{"formula": "NaCl-type SrTe(100) surface", "xc": "the study of adsorption in HSE06+D4 (starting from r2SCAN+rVV10's structures)", "energy of adsorption of oxygen from D4-corrected HSE06 [eV]": 1.40, "energy of adsorption of sulfur from D4-corrected HSE06 [eV]": 0.26, "E_ads(O) − E_ads(S) (HSE06+D4) [eV]": 1.14}
{"formula": "Ba2C3(001) surface", "sg": "C2/m, No. 12", "xc": "the study of adsorption in HSE06+D4 (starting from r2SCAN's structures)", "energy of adsorption of oxygen from D4-corrected HSE06 [eV]": 0.01, "energy of adsorption of sulfur from D4-corrected HSE06 [eV]": -1.78, "E_ads(O) − E_ads(S) (HSE06+D4) [eV]": 1.79}
{"formula": "CuCd2GaTe4(102) surface", "sg": "I-42m, No. 121", "xc": "the study of adsorption in HSE06+D4 (starting from r2SCAN+rVV10's structures)", "energy of adsorption of oxygen from D4-corrected HSE06 [eV]": 1.58, "energy of adsorption of sulfur from D4-corrected HSE06 [eV]": 0.40, "E_ads(O) − E_ads(S) (HSE06+D4) [eV]": 1.18}
{"formula": "Sc2InSe", "sg": "P63/mmc", "case": "(10-10) surface", "xc": "the study of adsorption in HSE06+D4 (starting from r2SCAN's structures)", "energy of adsorption of oxygen from D4-corrected HSE06 [eV]": -1.92}
{"formula": "zinc-blende InP(110) surface", "sg": "F-43m, No. 216", "xc": "the study of adsorption in HSE06+D4 (starting from r2SCAN+rVV10's structures)", "energy of adsorption of oxygen from D4-corrected HSE06 [eV]": 1.04, "energy of adsorption of sulfur from D4-corrected HSE06 [eV]": 0.09, "E_ads(O) − E_ads(S) (HSE06+D4) [eV]": 0.95}
{"formula": "Sc3Sb2(001) surface", "sg": "P4/nmm, No. 129", "xc": "the study of adsorption in HSE06+D4 (starting from r2SCAN's structures)", "energy of adsorption of oxygen from D4-corrected HSE06 [eV]": -0.49}
{"formula": "TlAuSe(110) surface", "sg": "Cmcm, No. 63", "xc": "the study of adsorption in HSE06+D4 (starting from r2SCAN's structures)", "energy of adsorption of oxygen from D4-corrected HSE06 [eV]": 2.13, "energy of adsorption of sulfur from D4-corrected HSE06 [eV]": 0.69, "E_ads(O) − E_ads(S) (HSE06+D4) [eV]": 1.44}
{"formula": "TlInP2(101) surface", "sg": "I-42d, No. 122", "xc": "the study of adsorption in HSE06+D4 (starting from r2SCAN+rVV10's structures)", "energy of adsorption of oxygen from D4-corrected HSE06 [eV]": -0.01, "energy of adsorption of sulfur from D4-corrected HSE06 [eV]": -0.70, "E_ads(O) − E_ads(S) (HSE06+D4) [eV]": 0.69}